First-principles data

Task: estimate the RPBE//rev-vdW-DF2 result for loss of one Br atom from adsorbed SiBr3 to the surface, forming SiBr2* and Br*, on Si-terminated TiSi2 (C54) (111) (remark: not checked against measurements).
Answer: reaction energy at infinite separation of the adsorbed species -0.09 eV

Q: What does PBEsol ΔSCF on r²SCAN geometries give for N on O's site in alpha-Al2O3 (R-3c) (charge +3, atom: N with 2 O at 1.49 to 1.51 Å and 3 Al at 2.09 to 2.27 Å, part of the defect) (remark: such values missed their lab check)?
A: The N 1s core-level binding energy shift relative to substitutional N on the O site in charge state -1 is 8.48 eV.

Task: estimate the r²SCAN + Boltzmann transport with a constant relaxation time result for anti-NiAs-type NbN (r2SCAN structure) (remark: this method missed its lab check on Hall coefficients for a constant mean free path; a component's sign depends on the scattering that is assumed).
Answer: ordinary low-field Hall coefficient RH for B ∥ a at 295 K (negative for electrons) 2.96 ×10⁻¹⁰ m³/C, low-field ordinary Hall coefficient RH at 295 K for B ∥ c 0.527 ×10⁻¹⁰ m³/C and low-field ordinary Hall constant at 295 K, averaged over field directions (positive if hole-like) 2.15 ×10⁻¹⁰ m³/C

Task: estimate the ωB97M-V//ωB97X-D3(BJ) result for the gas-phase dissociation MgCp(NCO)⁺ → MgCp⁺ + NCO (remark: not checked against measurements).
Answer: ΔE of dissociation at 0 K 2.48 eV